Computed values

[GGA-PBEsol] Janus monolayer PbGeSe2 of SnS type with Ge–Se in the top sublayer and Pb–Se in the bottom sublayer, uniform polarization reversal at fixed lattice (remark: not checked against measurements): switching barrier = 54.48 meV per 4-atom cell